| formula | space group | functional | shear modulus [GPa] | Young's modulus [GPa] |
|---|---|---|---|---|
| MoPO4 | Pnma, orthorhombic | r²SCAN | 74 | 185 |